DFT results

hexagonal gallium nitride, magnesium incorporated on the gallium sublattice next to zinc incorporated on the gallium sublattice (Mg(Ga)–Zn(Ga)), charge 0, spin 1, about Cs symmetry, nucleus: Ga with 4 N at 1.94 to 1.95 Å, 4.91 Å from the atom with the most spin, mean of 2 alike
functional: DD-PBE0 on HSE06 geometries
remark: probably depends on the cell's size; the isotropic part lacks core polarization
Fermi contact term for ⁶⁹Ga: -20.9 MHz
b(⁶⁹Ga) (axial hf term, A∥ = a + 2b): 1.14 MHz

β-gallium oxide (C2/m), lithium incorporated on the gallium sublattice next to titanium incorporated on the gallium sublattice (Li(Ga)–Ti(Ga)), charge +2, spin 3/2, on the Ga site with 4 O at a mean 1.84 Å and the Ga site with 6 O at a mean 2.00 Å, about Cs symmetry, nucleus: Ga with 4 O at 1.82 to 1.89 Å, 3.54 Å from the atom with the most spin, mean of 2 alike
functional: HSE06
remark: the ground state is unsure; the isotropic part lacks core polarization
Fermi contact term for ⁶⁹Ga: -25.9 MHz
b(⁶⁹Ga) (axial hf term, A∥ = a + 2b): 0.41 MHz